Computed values

| crystal | system | theory | remark | energy relative to the polar orthorhombic Pca2_1 phase [meV per formula unit] |
|---|---|---|---|---|
| tetragonal (P42/nmc) ZrO2 co-doped with 6.25 at.% Y and 3.12 at.% Mo (cation basis) | cell and ions relaxed to zero stress, single Zr29Y2MoO64 SQS cell | HSE06 on r²SCAN+rVV10 geometries | the same calculation in r2SCAN+rVV10 missed its lab check | 2.0 |
| Hf0.25Zr0.75O2 with the monoclinic P21/c structure, Sc acceptors on 6.25% of the cation sublattice, O-site vacancies (1.56%) providing charge compensation | cell and ions relaxed to zero stress, single Zr23Hf7Sc2O63 SQS cell | HSE06 on r²SCAN+rVV10 geometries | not checked against measurements | -65.3 |
| Mg,W:Hf0.5Zr0.5O2, orthorhombic Pbcn, 6.25% Mg + 6.25% W on cation sites | cell and ions relaxed to zero stress, single Hf14Zr14Mg2W2O64 SQS cell | HSE06 on r²SCAN+rVV10 geometries | not checked against measurements | -9.1 |
| Pbca-phase Hf0.5Zr0.5O2:La (La on 6.25% of cation sites) with compensating vacancies on 1.56% and further uncompensated vacancies on 1.56% of O sites | cell and ions relaxed to zero stress, single Hf15Zr15La2O62 SQS cell | r²SCAN+rVV10 | not checked against measurements | -8.3 |